{"compound": "Cu2Co3Ni3", "space_group": "P4mm", "method": "SevenNet-0 (machine-learned potential)", "lowest optical phonon at the zone centre (negative if imaginary) [cm⁻¹]": 109.0}
{"compound": "KBiF4", "space_group": "R-3m", "method": "SevenNet-l3i5 (machine-learned potential)", "lowest optical phonon at the zone centre (negative if imaginary) [cm⁻¹]": 13.51}
{"compound": "WMoS2Se2", "space_group": "Cm", "method": "PBE+D3(BJ)", "lowest optical phonon at the zone centre (negative if imaginary) [cm⁻¹]": 115.2, "mean electronic relative permittivity": 13.15, "long-wavelength refractive index (mean over directions)": 3.626}
{"compound": "thallium monoiodide", "system": "2D sheet, isotropic in-plane strain of +2%", "method": "PBEsol", "lowest optical phonon at the zone centre (negative if imaginary) [cm⁻¹]": 19.34}